Computed values

According to DFT (PBEsol), HfRu₃N₄ (No. 221) has a volume of 10 Å³/atom. According to PBEsol on HSE06 bands+SOC, Mg₂SeTe (No. 156) has a hole mobility at 300 K (in the basal plane) of 50.14 cm²/(V s), a hole mobility at 300 K (along c) of 3.131 cm²/(V s), a hole mobility at 300 K (in the strained plane, on average) of 50.14 cm²/(V s) and a hole mobility at 300 K (normal to the strained plane) of 3.131 cm²/(V s). According to r2SCAN meta-GGA, SrYIr₄ (No. 216) has a bulk modulus of 187 GPa. At the r2SCAN meta-GGA level, Ga₆P₂AsSb₃ (No. 156) (+3.6% axial strain along [0001] at fixed cross-section) shows a lowest optical phonon at the zone centre (negative if imaginary) of 34.99 cm⁻¹. At the DFT (PBEsol) level, InAl₂NP₂ (No. 156) (under an applied pressure of 4 GPa) (remark: without LO-TO splitting) shows a top optical phonon of 703 cm-1. According to r2SCAN meta-GGA, Hg₂Ge₂P₃As (No. 5) has a volume of 23 Å³/atom. According to r²SCAN+D3(BJ), HfTeH₂ (No. 166) (remark: doubtful: the gap is so narrow that the bands may be inverted) has a hole mass (harmonic mean over directions) of 0.288 m_e. At the v2-sregTM level, CoPd3 (Pm-3m) shows a net moment of 0.8 μB/atom. Measurements on CoPd3 (phase not stated) find a saturation moment per atom of 0.84 μB. At the WC level, ScPt2Al (P63/mmc) shows a computed band gap of 0.0 eV. At the GFN1-xTB (tight binding) level, In2Ga4AlP7 (Imm2) shows a volume of 23 Å³/atom. According to PET-OMat-S (machine-learned potential), Sc₆Ru₂Li₃Ag (No. 107) has a bulk modulus of 45 GPa. According to r2SCAN meta-GGA, zinc telluride (No. 186) has a static permittivity of 10. Measurements on ZnTe (zincblende) find a static permittivity of 10.1 (clamped).